Computed values

adsorbate-free Si(100) with buckled Si-Si dimers in a p(2×2) arrangement, Mo atom (bonded to 5 Cl) of intact adsorbed MoCl5, θ = 0.85 nm⁻² by HSE06 ΔSCF on r2SCAN+rVV10 geometries (remark: not checked against measurements; may be in another magnetic state; at best metastable, as a reacted form is lower; less sure, as electrons probably drifted into a level that the hole pulls down; about the mean of a spin-split line; less sure for a transition metal in a compound) => Mo 3d5/2 XPS binding-energy shift relative to Mo bonded to 6 C in gas-phase molybdenum hexacarbonyl -0.68 eV
transition state of the gas-phase abstraction Cu(acac)2 + Cl → Cu(CH3C(O)CHC(CH2)O)(acac) + HCl, triplet path; acac: acetylacetonate by ωB97X-D3(BJ) => imaginary frequency magnitude 1062 cm-1, d(C–Cl) of the additional bond between the reactants 2.83 Å, MBO of the extra C–Cl bond between the two reactants 0.13, Hirshfeld partial charge summed over the first reactant's atoms 0.19 e, summed atomic spin populations Σρ_spin of the reactant 1 fragment 1.57
OsAl (Pm-3m), freestanding [100]-oriented nanowire, 0.83 nm in diameter,, Al6Os6 per period, 12 atoms in total by PBEsol + non-self-consistent spin-orbit coupling on rescaled r2SCAN geometries (remark: functionals differ widely on its moments; its moments gain little, and may vanish with more k-points) => Fermi-level DOS per atom 0.975 states/(eV atom)
zinc blende GaAs, Ga-site Si adjacent to As-site N (SiGa–NAs), charge-state-specific ground-state geometry by r2SCAN (remark: the pair may not be bound) => relaxation volume at charge +1, Fermi level at the top of the valence band -31.0 Å^3, ΔV_rel (q = +1, E_F = E_C) -13.2 Å^3, dE_f/dε_∥ ((001) biaxial strain, tension positive, charge state +1, E_F = E_VBM) 160 meV/%, strain derivative of the defect formation energy for uniaxial stress along [110] (tensile strain positive), charge state +1, E_F at the VBM, minimum over defect orientations 73 meV/%, upper limit over orientations of the formation energy vs. tensile strain slope, uniaxial stress along [110], charge +1, Fermi energy at the valence band edge 85 meV/%